Crystal  System  Functional  Remark  Φ_bare [eV]
pristine (111) facet of Cu  ordered monolayer of the alkyne C20H38 (R-C≡CH → RCC* + ½ H2, R = octadecyl), 1-molecule cell, 3.64 molecules/nm²  optB88-vdW on rev-vdW-DF2 geometries  not checked against measurements; noisy by about 0.05 eV  5.08